Relaxed structures from a DFT study of W on Si's site at the Si core of the basal 90° Shockley partial in SiC (P63mc)

They can include metastable forms and reference structures, such as a clean host or a free molecule. Learned potentials proposed many of the starting structures, and made any amorphous part.

The defect in the dipole's cell (C448Si447W), relaxed in r2SCAN:
896
Lattice="19.5527 -20.1928 -1.5565 17.7566 20.1928 1.5522 0 0 12.3107" pbc="T T T"
Si 8.972 -2.386 -0.185
C 8.888 -5.502 -0.063
C 17.579 -17.961 -0.018
Si 19.371 -17.34 -0.012
C 19.457 -15.447 -0.012
Si 15.953 -14.775 -0.014
Si 21.245 -14.825 -0.013
C 15.979 -12.889 -0.013
C 21.284 -12.923 -0.014
Si 14.213 -12.261 -0.013
Si 19.514 -12.286 -0.013
Si 24.853 -12.316 -0.02
C 14.207 -10.39 -0.012
C 19.521 -10.395 -0.012
C 24.864 -10.405 -0.014
Si 12.43 -9.783 -0.015
Si 17.743 -9.761 -0.011
Si 23.082 -9.762 -0.011
Si 28.432 -9.769 -0.015
C 12.411 -7.91 -0.019
C 17.72 -7.869 -0.01
C 23.072 -7.852 -0.008
C 28.44 -7.841 -0.007
Si 8.882 -7.351 -0.036
Si 14.171 -7.277 -0.012
Si 19.489 -7.24 -0.008
Si 24.854 -7.211 -0.007
Si 30.231 -7.213 -0.016
C 14.129 -5.401 -0.008
C 19.435 -5.351 -0.005
C 24.824 -5.301 -0.001
C 30.254 -5.295 -0.02
Si 10.643 -4.885 -0.019
Si 5.406 -4.812 -0.022
Si 15.874 -4.745 -0.005
Si 21.2 -4.709 -0.005
Si 32.072 -4.687 -0.012
Si 26.613 -4.649 0.024
C 10.651 -3.054 -0.008
C 5.487 -2.926 -0.019
C 15.774 -2.855 0.003
C 21.087 -2.814 -0.005
C 32.143 -2.779 -0.016
Si 13.989 -2.252 0.005
Si 3.786 -2.239 0.009
Si 19.269 -2.198 -0.001
Si 24.656 -2.122 0.02
Si 30.345 -2.102 -0.026
C 13.786 -0.365 0.029
C 19.064 -0.313 0.004
C 24.306 -0.253 -0.016
C 36.003 -0.301 -0.008
C 26.556 -2.716 0.079
C 4.051 -0.347 0.069
Si 5.93 0.242 0.122
Si 11.992 0.229 0.072
W 27.516 0.38 0.341
Si 9.406 0.204 1.202
C 8.069 -3.027 1.362
Si 25.207 0.525 1.436
Si 29.896 0.54 1.435
C 8.969 2.094 1.413
C 20.23 -17.98 1.53
C 22.12 -15.468 1.528
C 16.811 -15.425 1.524
Si 23.92 -14.855 1.521
Si 18.588 -14.805 1.526
C 13.33 -12.869 1.526
C 18.626 -12.909 1.526
C 23.954 -12.944 1.521
Si 16.861 -12.273 1.526
Si 22.179 -12.299 1.525
C 11.55 -10.403 1.525
C 16.862 -10.391 1.527
C 22.189 -10.4 1.527
C 27.539 -10.416 1.523
Si 9.773 -9.803 1.522
Si 15.086 -9.769 1.527
Si 20.408 -9.763 1.528
Si 25.759 -9.764 1.526
C 9.764 -7.939 1.51
C 15.063 -7.887 1.526
C 20.389 -7.864 1.53
C 25.757 -7.844 1.532
Si 11.529 -7.321 1.525
Si 16.824 -7.253 1.529
Si 22.164 -7.231 1.532
Si 27.544 -7.203 1.536
C 6.254 -5.455 1.515
C 11.507 -5.46 1.529
C 16.772 -5.368 1.533
C 22.116 -5.336 1.534
Si 8.027 -4.876 1.457
Si 13.241 -4.784 1.53
Si 18.526 -4.725 1.534
Si 23.889 -4.687 1.538
Si 29.375 -4.668 1.533
C 2.883 -2.871 1.54
C 13.167 -2.893 1.543
C 18.413 -2.832 1.538
C 23.778 -2.79 1.54
C 29.419 -2.769 1.531
Si 6.37 -2.358 1.526
Si 11.395 -2.309 1.527
Si 16.611 -2.215 1.544
Si 21.943 -2.179 1.538
Si 33.1 -2.168 1.523
C 1.34 -0.317 1.549
C 21.711 -0.296 1.536
C 33.349 -0.274 1.497
Si 19.907 0.328 1.544
Si 35.155 0.341 1.522
C 3.352 2.193 1.549
C 19.734 2.22 1.545
C 30.12 2.39 1.543
Si 5.182 2.794 1.543
Si 10.755 2.756 1.515
Si 16.158 2.821 1.547
Si 21.479 2.864 1.544
Si 31.885 2.941 1.537
C 5.249 4.694 1.535
C 10.69 4.658 1.531
C 16.071 4.712 1.544
C 21.403 4.748 1.547
C 31.941 4.816 1.537
Si 7.057 5.304 1.508
Si 12.472 5.314 1.54
Si 17.842 5.355 1.544
Si 28.433 5.47 1.543
C 7.078 7.225 1.527
C 12.445 7.225 1.541
C 17.8 7.251 1.544
C 23.122 7.281 1.547
C 28.43 7.334 1.541
Si 10.656 7.85 1.538
Si 16.015 7.87 1.543
Si 21.345 7.886 1.544
Si 26.654 7.92 1.547
C 10.658 9.768 1.542
C 16.007 9.765 1.544
C 21.329 9.765 1.542
C 26.644 9.781 1.537
Si 14.229 10.402 1.544
Si 19.558 10.396 1.543
Si 24.868 10.385 1.539
C 14.248 12.31 1.547
C 19.57 12.287 1.544
C 24.865 12.252 1.534
Si 16.037 12.931 1.546
Si 21.346 12.899 1.541
C 16.09 14.826 1.548
C 21.386 14.781 1.542
Si 17.886 15.451 1.548
C 27.545 -5.284 1.552
C 11.155 -0.42 1.593
C 16.396 -0.33 1.561
Si 3.149 0.302 1.566
Si 14.573 0.285 1.584
C 14.386 2.178 1.551
C 24.932 2.368 1.558
Si 26.679 2.964 1.583
C 26.679 4.838 1.574
Si 23.155 5.401 1.551
C 17.997 17.348 1.554
Si 16.247 17.997 1.55
Si 27.575 -2.229 1.652
C 6.743 -0.523 1.758
C 27.871 -0.443 2.018
C 8.275 -0.527 2.471
Si 8.806 -2.357 2.905
Si 8.881 -7.338 3.045
C 8.876 -5.478 3.02
Si 10.616 -4.829 3.049
C 24.438 -0.245 3.007
C 30.732 -0.21 2.956
Si 32.521 0.378 3.024
Si 7.942 2.717 2.971
C 7.955 4.639 3.026
C 17.572 -17.961 3.061
Si 19.365 -17.34 3.066
C 19.454 -15.448 3.065
Si 15.953 -14.775 3.064
Si 21.242 -14.824 3.065
C 15.98 -12.891 3.065
C 21.283 -12.923 3.064
Si 14.211 -12.269 3.067
Si 19.513 -12.287 3.066
Si 24.855 -12.318 3.058
C 14.208 -10.397 3.066
C 19.52 -10.395 3.067
C 24.865 -10.407 3.065
Si 12.433 -9.789 3.063
Si 17.742 -9.763 3.067
Si 23.081 -9.765 3.067
Si 28.432 -9.769 3.065
C 12.418 -7.921 3.059
C 17.719 -7.871 3.069
C 23.069 -7.857 3.07
C 28.439 -7.841 3.076
Si 14.173 -7.279 3.063
Si 19.488 -7.242 3.07
Si 24.848 -7.219 3.071
Si 30.231 -7.212 3.076
C 14.132 -5.402 3.065
C 19.433 -5.352 3.073
C 24.813 -5.319 3.076
C 30.254 -5.294 3.084
Si 5.406 -4.818 3.064
Si 15.873 -4.743 3.072
Si 21.198 -4.711 3.074
Si 26.597 -4.671 3.099
Si 32.074 -4.689 3.073
C 5.492 -2.94 3.072
C 10.573 -2.934 3.057
C 15.771 -2.851 3.08
C 21.081 -2.818 3.075
C 26.523 -2.772 3.125
C 32.152 -2.785 3.073
Si 3.781 -2.248 3.079
Si 13.98 -2.246 3.087
Si 19.265 -2.2 3.077
Si 24.671 -2.137 3.059
Si 30.37 -2.094 3.051
C 3.969 -0.351 3.108
C 13.701 -0.364 3.141
C 19.054 -0.315 3.075
C 35.994 -0.3 3.07
Si 5.764 0.239 3.145
Si 0.499 0.322 3.091
Si 17.253 0.312 3.087
Si 22.575 0.356 3.051
C 6.068 2.129 3.066
C 11.665 2.12 3.087
C 17.076 2.205 3.084
C 22.366 2.244 3.084
C 32.71 2.269 3.068
C 27.551 2.357 3.148
Si 2.487 2.829 3.091
Si 13.456 2.782 3.091
Si 18.831 2.843 3.081
Si 24.085 2.922 3.1
Si 34.487 2.877 3.072
Si 29.29 3.022 3.09
C 13.38 4.68 3.081
C 18.745 4.73 3.082
C 24.039 4.796 3.1
C 29.305 4.868 3.082
Si 9.76 5.276 3.065
Si 15.16 5.335 3.083
Si 20.505 5.373 3.083
Si 25.792 5.442 3.101
Si 31.078 5.452 3.078
C 9.759 7.204 3.075
C 15.124 7.238 3.082
C 20.465 7.262 3.083
C 25.774 7.311 3.089
Si 7.978 7.857 3.07
Si 13.335 7.859 3.082
Si 18.685 7.878 3.082
Si 23.997 7.903 3.085
Si 29.313 7.927 3.08
C 13.332 9.766 3.083
C 18.672 9.765 3.082
C 23.984 9.77 3.079
Si 11.553 10.415 3.082
Si 16.898 10.4 3.082
Si 22.212 10.39 3.081
C 11.566 12.34 3.086
C 16.916 12.298 3.084
C 22.215 12.271 3.08
Si 18.697 12.918 3.083
Si 23.989 12.869 3.073
Si 13.362 12.953 3.085
C 18.749 14.809 3.086
C 13.403 14.856 3.086
Si 20.535 15.427 3.084
Si 15.214 15.47 3.086
C 15.315 17.37 3.087
Si 18.905 17.98 3.093
Si 11.822 0.22 3.188
Si 27.868 0.552 3.585
Si 8.338 0.212 4.293
C 8.055 -3.006 4.496
Si 29.972 0.55 4.49
C 8.796 2.08 4.502
C 20.228 -17.979 4.604
Si 22.036 -17.361 4.608
C 22.119 -15.466 4.602
C 16.806 -15.431 4.603
Si 23.919 -14.853 4.596
Si 18.586 -14.808 4.605
C 13.324 -12.883 4.604
C 18.624 -12.911 4.605
C 23.953 -12.943 4.597
Si 16.859 -12.277 4.605
Si 22.178 -12.299 4.603
C 11.551 -10.404 4.602
C 16.861 -10.393 4.606
C 22.189 -10.4 4.606
C 27.538 -10.418 4.6
Si 9.774 -9.805 4.597
Si 15.085 -9.769 4.604
Si 20.408 -9.762 4.606
Si 25.759 -9.764 4.605
C 9.765 -7.941 4.583
C 15.062 -7.886 4.604
C 20.39 -7.862 4.609
C 25.757 -7.842 4.61
Si 11.528 -7.318 4.589
Si 16.823 -7.252 4.607
Si 22.166 -7.229 4.609
Si 27.543 -7.197 4.619
C 6.255 -5.461 4.596
C 11.506 -5.454 4.582
C 16.771 -5.368 4.611
C 22.119 -5.331 4.613
C 27.531 -5.27 4.636
Si 8.018 -4.867 4.556
Si 13.247 -4.794 4.604
Si 18.525 -4.725 4.612
Si 23.895 -4.68 4.614
Si 29.33 -4.612 4.609
C 2.885 -2.865 4.62
C 13.181 -2.915 4.614
C 18.412 -2.833 4.616
C 23.798 -2.775 4.612
C 29.321 -2.631 4.603
Si 11.414 -2.363 4.627
Si 6.373 -2.299 4.608
Si 16.612 -2.215 4.619
Si 21.947 -2.176 4.61
Si 33.11 -2.169 4.6
C 1.353 -0.317 4.638
C 16.409 -0.33 4.625
C 21.703 -0.294 4.583
C 33.329 -0.274 4.583
Si 14.599 0.288 4.642
Si 19.899 0.327 4.604
Si 35.142 0.342 4.604
Si 25.109 0.379 4.62
C 3.366 2.187 4.633
C 14.401 2.181 4.624
C 19.726 2.22 4.619
C 24.964 2.281 4.637
C 30.147 2.399 4.618
Si 10.685 2.683 4.599
Si 5.202 2.779 4.627
Si 16.166 2.824 4.622
Si 21.47 2.863 4.618
Si 31.896 2.947 4.613
C 10.657 4.617 4.611
C 5.256 4.684 4.615
C 16.076 4.714 4.621
C 21.399 4.749 4.621
C 26.669 4.832 4.646
C 31.944 4.818 4.615
Si 7.064 5.29 4.588
Si 12.455 5.294 4.617
Si 17.844 5.356 4.621
Si 23.146 5.415 4.625
Si 28.429 5.456 4.629
C 7.08 7.216 4.604
C 12.437 7.214 4.618
C 17.801 7.251 4.621
C 23.117 7.29 4.623
C 28.428 7.323 4.622
Si 10.654 7.85 4.615
Si 16.016 7.87 4.62
Si 21.342 7.89 4.621
Si 26.653 7.918 4.624
C 10.658 9.768 4.619
C 16.007 9.766 4.621
C 21.328 9.767 4.62
C 26.644 9.778 4.615
Si 14.229 10.404 4.621
Si 19.557 10.396 4.621
Si 24.869 10.386 4.616
C 14.248 12.312 4.622
C 19.569 12.287 4.622
C 24.866 12.256 4.611
Si 16.037 12.932 4.622
Si 21.345 12.898 4.62
C 16.089 14.828 4.624
C 21.385 14.779 4.621
Si 17.886 15.452 4.625
C 17.995 17.351 4.63
Si 16.244 17.997 4.626
Si 27.361 -2.087 4.685
C 6.592 -0.404 4.687
Si 3.175 0.297 4.665
Si 26.675 2.971 4.672
C 11.025 -0.533 4.837
C 26.861 -0.256 4.869
C 9.482 -0.554 5.513
Si 8.973 -2.385 5.97
C 17.579 -17.963 6.137
Si 19.37 -17.341 6.143
C 19.456 -15.449 6.143
Si 15.942 -14.79 6.141
Si 21.244 -14.825 6.143
C 15.972 -12.9 6.142
C 21.284 -12.923 6.142
Si 14.208 -12.269 6.141
Si 19.513 -12.287 6.143
Si 24.853 -12.316 6.136
C 14.206 -10.395 6.141
C 19.521 -10.396 6.144
C 24.864 -10.405 6.142
Si 12.43 -9.784 6.14
Si 17.743 -9.762 6.144
Si 23.083 -9.761 6.144
Si 28.433 -9.771 6.141
C 12.412 -7.911 6.135
C 17.72 -7.87 6.145
C 23.073 -7.851 6.148
C 28.442 -7.846 6.149
Si 8.882 -7.351 6.119
Si 14.171 -7.277 6.143
Si 19.488 -7.24 6.147
Si 24.855 -7.208 6.15
Si 30.232 -7.212 6.138
C 8.888 -5.502 6.092
C 14.129 -5.401 6.147
C 30.256 -5.294 6.133
Si 10.643 -4.885 6.136
Si 5.405 -4.812 6.133
Si 32.076 -4.69 6.142
C 10.651 -3.054 6.147
C 5.487 -2.926 6.136
C 32.156 -2.784 6.135
Si 30.369 -2.111 6.122
C 24.228 -0.266 6.123
C 35.995 -0.301 6.141
C 30.654 -0.219 6.075
Si 22.488 0.349 6.139
Si 32.496 0.375 6.119
C 11.692 2.121 6.143
C 32.7 2.261 6.15
Si 7.954 2.72 6.09
C 7.959 4.642 6.125
Si 9.761 5.279 6.145
Si 7.978 7.856 6.147
C 19.434 -5.351 6.151
C 24.824 -5.297 6.157
Si 15.874 -4.745 6.15
Si 21.198 -4.708 6.151
Si 26.613 -4.636 6.193
C 15.775 -2.854 6.159
C 21.083 -2.812 6.151
Si 13.989 -2.252 6.16
Si 3.785 -2.239 6.165
Si 19.266 -2.197 6.154
Si 24.636 -2.124 6.179
C 13.788 -0.365 6.184
C 4.051 -0.347 6.224
C 19.059 -0.312 6.155
Si 11.993 0.229 6.227
Si 0.49 0.323 6.162
Si 17.245 0.312 6.168
C 6.099 2.138 6.183
C 17.072 2.204 6.164
C 22.349 2.245 6.155
C 27.515 2.348 6.226
Si 13.469 2.794 6.154
Si 18.83 2.84 6.161
Si 24.068 2.934 6.156
Si 34.482 2.872 6.154
Si 29.268 2.952 6.173
C 13.385 4.687 6.157
C 18.745 4.728 6.161
C 24.031 4.803 6.158
C 29.295 4.825 6.165
Si 15.164 5.338 6.158
Si 20.505 5.372 6.161
Si 25.785 5.443 6.177
Si 31.066 5.432 6.156
C 9.76 7.206 6.152
C 15.126 7.239 6.159
C 20.465 7.261 6.161
C 25.772 7.311 6.164
Si 13.336 7.858 6.156
Si 18.685 7.878 6.16
Si 23.995 7.903 6.161
Si 29.312 7.927 6.158
C 13.334 9.764 6.158
C 18.672 9.765 6.16
C 23.984 9.771 6.156
Si 11.555 10.41 6.159
Si 16.898 10.399 6.16
Si 22.211 10.39 6.158
C 11.572 12.328 6.162
C 16.916 12.299 6.161
C 22.215 12.27 6.157
Si 13.365 12.949 6.162
Si 18.697 12.919 6.161
Si 23.99 12.866 6.152
C 18.749 14.81 6.163
C 13.41 14.852 6.163
Si 20.535 15.43 6.162
Si 15.217 15.469 6.163
C 15.32 17.369 6.164
Si 18.907 17.98 6.172
C 26.557 -2.705 6.257
Si 5.93 0.242 6.277
Si 27.154 0.534 6.559
Si 9.406 0.204 7.357
C 8.069 -3.027 7.517
Si 8.027 -4.876 7.612
Si 25.067 0.536 7.582
C 8.969 2.094 7.568
C 20.231 -17.98 7.685
C 22.121 -15.468 7.683
C 16.81 -15.428 7.678
Si 23.92 -14.855 7.676
Si 18.587 -14.806 7.68
C 13.328 -12.874 7.681
C 18.625 -12.91 7.681
C 23.954 -12.943 7.677
Si 16.859 -12.276 7.679
Si 22.179 -12.298 7.68
C 11.551 -10.402 7.679
C 16.861 -10.393 7.681
C 22.19 -10.398 7.683
C 27.539 -10.417 7.679
Si 9.773 -9.803 7.678
Si 15.086 -9.769 7.68
Si 20.408 -9.762 7.683
Si 25.759 -9.762 7.681
C 9.764 -7.939 7.666
C 15.063 -7.887 7.68
C 20.389 -7.863 7.686
C 25.76 -7.841 7.687
Si 11.529 -7.321 7.68
Si 16.824 -7.252 7.684
Si 22.165 -7.229 7.687
Si 27.549 -7.202 7.69
C 6.254 -5.455 7.67
C 11.508 -5.46 7.684
C 16.772 -5.368 7.689
C 22.115 -5.334 7.69
C 27.557 -5.287 7.702
Si 13.241 -4.783 7.685
Si 18.526 -4.724 7.69
Si 23.888 -4.682 7.694
Si 29.382 -4.665 7.687
C 2.882 -2.871 7.695
C 13.167 -2.893 7.698
C 18.413 -2.831 7.695
C 23.77 -2.788 7.701
C 29.453 -2.767 7.685
Si 6.37 -2.358 7.681
Si 11.395 -2.309 7.682
Si 16.612 -2.215 7.7
Si 21.936 -2.176 7.695
Si 33.109 -2.172 7.679
C 11.156 -0.42 7.748
C 1.337 -0.317 7.702
C 16.398 -0.329 7.718
C 21.688 -0.294 7.694
C 33.351 -0.278 7.654
Si 3.147 0.301 7.72
Si 14.575 0.286 7.74
Si 19.895 0.328 7.701
Si 35.155 0.339 7.677
Si 29.931 0.397 7.667
C 3.352 2.192 7.704
C 14.386 2.178 7.707
C 19.728 2.22 7.7
C 30.086 2.291 7.707
C 24.909 2.391 7.71
Si 5.181 2.794 7.698
Si 10.755 2.756 7.671
Si 16.159 2.821 7.703
Si 21.472 2.865 7.699
Si 31.861 2.9 7.693
C 5.249 4.694 7.69
C 10.69 4.658 7.686
C 16.072 4.712 7.699
C 21.4 4.749 7.702
C 31.924 4.786 7.694
C 26.668 4.85 7.725
Si 7.057 5.304 7.663
Si 12.472 5.314 7.695
Si 17.842 5.355 7.7
Si 23.15 5.405 7.706
Si 28.428 5.464 7.699
C 7.078 7.224 7.682
C 12.446 7.224 7.696
C 17.8 7.25 7.699
C 23.12 7.284 7.701
C 28.428 7.328 7.695
Si 10.656 7.849 7.693
Si 16.015 7.869 7.699
Si 21.343 7.887 7.7
Si 26.652 7.92 7.7
C 10.659 9.766 7.697
C 16.007 9.765 7.699
C 21.328 9.766 7.697
C 26.644 9.78 7.692
Si 14.229 10.402 7.698
Si 19.558 10.396 7.698
Si 24.867 10.385 7.694
C 14.249 12.31 7.7
C 19.57 12.288 7.699
C 24.865 12.252 7.69
Si 16.037 12.931 7.7
Si 21.345 12.899 7.697
C 16.09 14.826 7.702
C 21.386 14.781 7.697
Si 17.886 15.451 7.703
C 17.996 17.348 7.708
Si 16.245 17.996 7.703
Si 27.658 -2.111 7.76
Si 26.661 2.995 7.753
C 6.743 -0.523 7.913
C 28.176 -0.252 7.875
C 8.275 -0.527 8.626
Si 8.806 -2.357 9.06
Si 7.942 2.717 9.127
C 17.576 -17.96 9.216
Si 19.368 -17.339 9.221
C 19.455 -15.447 9.219
Si 15.956 -14.773 9.218
Si 21.243 -14.823 9.22
C 15.981 -12.889 9.22
C 21.283 -12.922 9.219
Si 14.214 -12.264 9.219
Si 19.513 -12.286 9.22
Si 24.855 -12.317 9.213
C 14.209 -10.393 9.219
C 19.52 -10.395 9.222
C 24.866 -10.406 9.22
Si 12.433 -9.787 9.218
Si 17.743 -9.762 9.221
Si 23.083 -9.761 9.222
Si 28.433 -9.769 9.22
C 12.418 -7.92 9.214
C 17.719 -7.87 9.223
C 23.073 -7.851 9.225
C 28.442 -7.842 9.23
Si 8.881 -7.338 9.2
Si 14.173 -7.278 9.218
Si 19.488 -7.241 9.225
Si 24.855 -7.209 9.226
Si 30.233 -7.213 9.23
C 8.876 -5.478 9.175
C 14.132 -5.402 9.22
C 19.434 -5.351 9.229
C 24.827 -5.301 9.228
C 30.26 -5.297 9.238
Si 5.406 -4.818 9.219
Si 10.616 -4.829 9.205
Si 15.873 -4.743 9.227
Si 21.198 -4.709 9.23
Si 32.083 -4.697 9.228
Si 26.617 -4.643 9.224
C 5.492 -2.94 9.227
C 10.573 -2.934 9.212
C 15.771 -2.85 9.236
C 21.081 -2.816 9.235
C 32.175 -2.799 9.231
C 26.568 -2.725 9.221
Si 3.78 -2.248 9.234
Si 13.98 -2.246 9.242
Si 19.266 -2.198 9.236
Si 24.683 -2.124 9.207
Si 30.404 -2.114 9.223
C 19.056 -0.314 9.238
C 35.996 -0.3 9.227
C 24.391 -0.24 9.167
C 30.798 -0.242 9.174
Si 0.5 0.322 9.246
Si 17.254 0.312 9.247
Si 22.553 0.358 9.212
Si 32.553 0.368 9.207
C 6.068 2.129 9.222
C 11.665 2.12 9.242
C 17.076 2.205 9.241
C 22.357 2.246 9.24
C 32.712 2.261 9.226
Si 2.487 2.829 9.246
Si 13.457 2.782 9.246
Si 18.831 2.843 9.239
Si 34.487 2.875 9.227
Si 29.279 3.005 9.241
C 7.955 4.639 9.181
C 13.38 4.68 9.237
C 18.746 4.73 9.239
C 29.303 4.857 9.233
Si 9.76 5.276 9.22
Si 15.161 5.334 9.239
Si 20.506 5.373 9.24
Si 31.074 5.444 9.233
C 9.759 7.204 9.23
C 15.124 7.238 9.238
C 20.466 7.262 9.239
C 25.771 7.317 9.243
Si 7.978 7.857 9.225
Si 13.335 7.859 9.237
Si 18.685 7.878 9.238
Si 23.995 7.905 9.24
Si 29.313 7.929 9.233
C 13.333 9.766 9.238
C 18.672 9.765 9.237
C 23.983 9.772 9.235
Si 11.553 10.415 9.236
Si 16.898 10.4 9.238
Si 22.211 10.391 9.236
C 11.567 12.339 9.24
C 16.916 12.299 9.239
C 22.215 12.271 9.235
Si 18.697 12.919 9.239
Si 23.989 12.869 9.228
Si 13.364 12.95 9.239
C 18.749 14.809 9.241
C 13.407 14.852 9.239
Si 20.535 15.428 9.239
Si 15.217 15.468 9.241
C 15.32 17.367 9.241
Si 18.904 17.979 9.248
C 3.968 -0.351 9.263
C 13.702 -0.364 9.297
Si 5.763 0.239 9.3
Si 11.822 0.22 9.343
C 27.528 2.376 9.293
Si 24.072 2.934 9.26
C 24.034 4.805 9.256
Si 25.785 5.452 9.258
Si 27.852 0.555 9.553
Si 8.338 0.213 10.448
Si 29.96 0.558 10.643
C 9.765 -7.941 10.738
Si 11.527 -7.318 10.744
C 11.506 -5.454 10.737
Si 8.018 -4.867 10.711
C 8.055 -3.006 10.651
C 8.796 2.08 10.658
Si 7.064 5.29 10.743
C 20.23 -17.978 10.76
Si 22.037 -17.36 10.764
C 22.12 -15.466 10.757
C 16.811 -15.425 10.758
Si 23.92 -14.853 10.751
Si 18.588 -14.805 10.759
C 13.334 -12.864 10.759
C 18.626 -12.909 10.759
C 23.953 -12.942 10.752
Si 16.862 -12.272 10.759
Si 22.179 -12.298 10.757
C 11.551 -10.401 10.757
C 16.861 -10.39 10.76
C 22.19 -10.398 10.76
C 27.538 -10.417 10.755
Si 9.773 -9.804 10.753
Si 15.086 -9.767 10.759
Si 20.409 -9.761 10.761
Si 25.759 -9.762 10.759
C 15.062 -7.884 10.759
C 20.391 -7.86 10.763
C 25.759 -7.84 10.764
Si 16.824 -7.252 10.762
Si 22.168 -7.226 10.764
Si 27.543 -7.193 10.768
C 6.255 -5.461 10.752
C 16.771 -5.368 10.766
C 22.124 -5.328 10.767
C 27.533 -5.262 10.777
Si 13.247 -4.795 10.759
Si 18.526 -4.725 10.768
Si 23.902 -4.674 10.766
Si 29.337 -4.617 10.762
C 2.886 -2.865 10.775
C 13.181 -2.915 10.77
C 18.412 -2.833 10.773
C 23.813 -2.769 10.765
C 29.332 -2.644 10.752
Si 11.414 -2.363 10.782
Si 6.373 -2.299 10.763
Si 16.613 -2.216 10.775
Si 21.956 -2.175 10.767
Si 33.115 -2.171 10.765
Si 27.385 -2.101 10.806
C 6.591 -0.403 10.842
C 1.355 -0.317 10.794
C 16.409 -0.33 10.783
C 21.719 -0.293 10.757
C 26.851 -0.303 10.805
C 33.355 -0.276 10.757
Si 3.176 0.297 10.82
Si 14.599 0.288 10.798
Si 19.907 0.328 10.77
Si 35.156 0.341 10.768
Si 25.122 0.394 10.758
C 3.367 2.187 10.788
C 14.402 2.181 10.78
C 19.729 2.22 10.778
C 24.962 2.289 10.784
C 30.15 2.405 10.768
Si 10.685 2.683 10.755
Si 5.202 2.78 10.782
Si 16.166 2.824 10.779
Si 21.472 2.863 10.779
Si 31.899 2.949 10.765
Si 26.672 2.986 10.825
C 10.657 4.617 10.766
C 5.256 4.684 10.77
C 16.076 4.714 10.777
C 21.4 4.75 10.78
C 26.67 4.847 10.794
C 31.948 4.821 10.769
Si 12.455 5.294 10.772
Si 17.845 5.356 10.777
Si 23.148 5.415 10.786
Si 28.432 5.467 10.779
C 7.08 7.217 10.76
C 12.437 7.214 10.774
C 17.802 7.251 10.777
C 23.118 7.29 10.781
C 28.429 7.332 10.773
Si 10.654 7.85 10.77
Si 16.016 7.87 10.776
Si 21.342 7.89 10.778
Si 26.653 7.92 10.78
C 10.658 9.768 10.774
C 16.007 9.766 10.776
C 21.328 9.767 10.775
C 26.643 9.779 10.77
Si 14.23 10.404 10.776
Si 19.557 10.396 10.776
Si 24.868 10.387 10.772
C 14.249 12.312 10.778
C 19.569 12.287 10.777
C 24.866 12.257 10.767
Si 16.038 12.931 10.778
Si 21.344 12.898 10.775
C 16.09 14.827 10.78
C 21.385 14.779 10.776
Si 17.887 15.452 10.781
C 17.996 17.35 10.786
Si 16.245 17.996 10.783
C 11.025 -0.533 10.992
C 9.482 -0.554 11.668
C 30.652 -0.211 12.226
Si 7.953 2.72 12.246
Si 0.494 0.323 12.32
Si 17.247 0.311 12.325
Si 22.532 0.354 12.307
Si 32.503 0.385 12.277
C 6.099 2.138 12.338
C 11.691 2.121 12.298
C 17.074 2.204 12.321
C 22.361 2.245 12.314
C 32.706 2.271 12.305
Si 13.468 2.794 12.31
Si 18.832 2.84 12.318
Si 24.085 2.926 12.317
Si 34.487 2.877 12.308
Si 29.29 3.016 12.31
C 7.959 4.642 12.281
C 13.385 4.687 12.312
C 18.746 4.728 12.317
C 24.04 4.798 12.318
C 29.317 4.875 12.312
Si 9.761 5.279 12.3
Si 15.163 5.338 12.313
Si 20.506 5.372 12.318
Si 25.794 5.439 12.337
Si 31.081 5.457 12.309
C 9.76 7.207 12.308
C 15.126 7.24 12.314
C 20.466 7.261 12.317
C 25.775 7.31 12.322
Si 7.978 7.857 12.302
Si 13.336 7.858 12.312
Si 18.685 7.878 12.316
Si 23.998 7.902 12.318
Si 29.315 7.93 12.312
C 13.334 9.764 12.314
C 18.672 9.765 12.315
C 23.984 9.77 12.312
Si 11.555 10.41 12.314
Si 16.898 10.399 12.316
Si 22.212 10.39 12.314
C 11.572 12.328 12.318
C 16.916 12.299 12.317
C 22.216 12.27 12.313
Si 13.366 12.948 12.319
Si 18.697 12.919 12.316
Si 23.989 12.867 12.307
C 13.411 14.849 12.323
C 18.749 14.81 12.318
Si 20.535 15.43 12.318
Si 15.218 15.468 12.321
C 15.324 17.367 12.324
Si 18.907 17.98 12.329
C 27.554 2.432 12.358
